DFT results

Cl/Si(111), reaction H2(g) + Cl* → H* + HCl(g) (exchange with a surface group; the two bonds swap partners) at a surface Si atom, cell cross-section 1.15 nm² parallel to the surface | r2SCAN+rVV10 (remark: not checked against measurements) | adsorption energy before reaction (negative if bound) -0.03 eV | E(separated products) − E(separated reactants) 0.75 eV | product-complex energy relative to the separated reactants (products adsorbed, not yet desorbed) 0.58 eV | E_des of the gaseous product 0.17 eV